Simulation summary

β-Si3N4 (P63/m), -1% uniaxial strain along [0001]; GFN1-xTB (tight binding); computed band gap: 4.76 eV; vs observed: unstrained Si3N4 (amorphous): band gap = 4.8 eV (photoelectron spectroscopy)
CuAu-ordered GaAlN2 (P-4m2); PBE; total-energy difference E − E_Pmc21: 11.28 meV per atom
CdMn<sub>2</sub>P<sub>2</sub>O<sub>10</sub> (Fddd, #70); PBE+U; net magnetization: 0.40 Bohr magnetons per atom
WC-type molybdenum mononitride; r2SCAN (remark: without LO-TO splitting); ω<sub>max</sub>(Γ): 497 cm⁻¹
anatase hafnium dioxide; BLYP; E − E<sub>fluorite</sub>: -138.7 meV per atom
NbW<sub>2</sub>Mo<sub>3</sub> (Cmm2, #35), biaxially strained by -1.5% in the (010) plane; PET-MAD-S 1.6 (machine-learned potential); ΔE vs. the undeformed cell: 7.805 meV per atom; mean biaxial stress (tension positive): -5.250 GPa
Na<sub>2</sub>Zn<sub>3</sub>Te<sub>4</sub> (P-43m, #215), biaxially strained by +1% in the (111) plane; LDA; unit-cell edge length a: 6.355 Å; density: 4.872 g/cm3; average nearest-neighbor distance ⟨d<sub>NN</sub>⟩: 2.729 Å; shortest center-to-vertex distance in the Na coordination polyhedron: 2.723 Å; maximum distance from Na to its first-shell neighbors: 2.812 Å; strain along the (111) plane normal: -1.620 %
TiMo (Cmmm); r2SCAN; K<sub>0</sub>: 184 GPa
Sr<sub>2</sub>HfZrO<sub>6</sub> (Pmma, #51); PBEsol; heat of formation: -3.46 eV per atom
manganese monosulfide (MnS) (R-3m, #166), biaxially strained by -2.4% in the (0001) plane; PBEsol; unit-cell edge length a: 3.493 Å; lattice parameter c: 8.851 Å; density: 4.633 g/cm3; average nearest-neighbor distance ⟨d<sub>NN</sub>⟩: 2.499 Å; shortest center-to-vertex distance in the Mn coordination polyhedron: 2.499 Å; maximum distance from Mn to its first-shell neighbors: 2.499 Å; vs observed: unstrained MnS (cubic, Fm-3m): density = 3.99 g/cm³ (theoretical density)
tungsten trisulphide (WS<sub>3</sub>) (P4/ncc, #130); HSE06; computed band gap: 1.45 eV
SnCSi<sub>14</sub> (P-42m, #111); GFN1-xTB (tight binding); modulus of rigidity (Hill average): 46.99 GPa; Young's modulus (Voigt–Reuss–Hill average): 120.9 GPa; C<sub>11</sub>: 140.3 GPa; C<sub>12</sub>: 71.01 GPa; C<sub>13</sub>: 72.15 GPa; C<sub>33</sub>: 137.1 GPa
WMo3C4 (P63/mmc), -1.2% biaxial strain in the (0001) plane; r2SCAN; cell volume per atom: 10.3 Å3/atom
RuCoNi (P3m1, #156); PBE; cell volume per atom: 12.1 Å3/atom
WMoS<sub>3</sub>Te (P3m1, #156), biaxially strained by -3% in the (0001) plane; PBE+D3(BJ); lowest Γ-point phonon frequency excluding acoustic modes (imaginary reported as negative): 37.04 cm⁻¹
NaBSe<sub>2</sub> (P3m1, #156); PBEsol (remark: doubtful: it includes the strain energy of another functional's geometry); heat of formation: -0.11 eV per atom